A sheet of NbPtS2Se2 in Pm (3 layers) was studied in r²SCAN+D3(BJ)+SOC, where its average DOS within approximately ±0.2 eV of the Fermi level equals 0.524 states/eV per atom.

Within HSEsol, Yb5Ag3 in Fmmm is found to have an average DOS within approximately ±0.4 eV of the Fermi level of 0.519 states/eV per atom.

Within GGA-PBEsol, a neutral Cu monovacancy (site 3 of 3) in tetragonal Ca<sub>2</sub>Cu<sub>4</sub>ZnGa<sub>3</sub> in No. 115 (supercell size: 30 atoms, reference: pure elements) is found to have a formation energy of 0.55 eV.

The (110) surface of BaZnIn4 in Cmcm (9.0 Å film) was studied in r²SCAN, where its WF equals 3.21 eV.

orthorhombic Mn<sub>2</sub>IrRh<sub>2</sub>PtAlGa in No. 24 was studied in N12, where its net spin moment equals 1.11 μB/atom.

Within HSE06, the (110) surface of MgZr5Zn4 in P4/mmm (9.4 Å film) is found to have a calculated bandgap energy of 0.00 eV.

the (1 0 0) tetragonal ordered GaAs<sub>0.8</sub>Sb<sub>0.2</sub> surface in No. 119 (film thickness 4.1 Å) was studied in r²SCAN+D3(BJ) (remark: doubtful: it includes the strain energy of another functional's geometry), where its specific surface energy equals 0.65 J/m2.

orthorhombic ordered Si<sub>0.5</sub>Ge<sub>0.5</sub> in No. 69 was studied in HSE06, where its calculated E<sub>g</sub> (direct) equals 0.739 eV.

the (1 0 0) orthorhombic BeHg<sub>2</sub>Te<sub>3</sub> surface in No. 36 (film thickness 6.5 Å) was studied in GAM, where its electron affinity χ equals 3.74 eV.

Within GGA-PBEsol, tetragonal Ca<sub>2</sub>MgZn<sub>4</sub>Al<sub>3</sub> in No. 115 is found to have an average DOS within approximately ±0.4 eV of the Fermi level of 0.424 states/eV per atom.

Within HSE06, a neutral N monovacancy (next to 3 Hf and 3 Y) in trigonal Y<sub>2</sub>HfN<sub>3</sub> in No. 164 (24 atoms per supercell) is found to have an average DOS within approximately ±0.4 eV of the Fermi level of 0.193 states/eV per atom.

Within HSE06, the (11-20) surface of CsScS2 in P63/mmc (7.7 Å film) is found to have a calculated E<sub>g</sub> (direct) of 3.234 eV.

Within r²SCAN, the (1 1 0) tetragonal Ti<sub>3</sub>Pd<sub>2</sub> surface in No. 123 (film thickness 6.0 Å) is found to have a calculated bandgap energy of 0.00 eV.

A neutral La monovacancy (site 2 of 3) in orthorhombic La<sub>5</sub>Si<sub>2</sub>Te in No. 69 (32 atoms per supercell) was studied in LDA, where its average DOS within approximately ±0.4 eV of the Fermi level equals 0.990 states/eV per atom.

Within vdW-DF, a neutral Zn monovacancy (next to 3 Se and 1 Te) in orthorhombic ordered ZnSe<sub>0.75</sub>Te<sub>0.25</sub> in No. 38 (32 atoms per supercell) (remark: doubtful: the moment doesn't fit the electron count, so bands are partly filled on this k-mesh) is found to have a total magnetic moment per cell of 0.867 μ_B and a highest spin moment of any atom of 0.299 μ_B.

Within r²SCAN+D4, a neutral Cu monovacancy (next to 6 Cu and 6 Si) in rhombohedral Cu<sub>3</sub>Si<sub>2</sub> in No. 166 (silicon-rich, 35 atoms/cell) is found to have a formation energy of 0.68 eV.